Simulation summary

r2SCAN with HSE06's shift gives 97.4HfO2-2.6Al2O3 glass (mol%) (remark: a learned potential made the glass) a computed E_Tauc of 5.55 eV and a RI at 633 nm of 2.076.
r2SCAN with HSE06's shift gives amorphous Al82Si18 oxynitride with 25% N (remark: a learned potential made the glass) a computed E_Tauc of 4.95 eV and a RI at 633 nm of 1.772.